{"formula": "ordered Mg₀.₄Cd₀.₆Te(100) surface", "sg": "I-4m2", "case": "film thickness 9.2 Å", "xc": "r²SCAN", "mean distance to the closest neighbouring atom [Å]": 2.771, "extent of the slab's atomic coordinates along the surface normal [Å]": 7.425, "shortest nearest-neighbor distance [Å]": 2.737}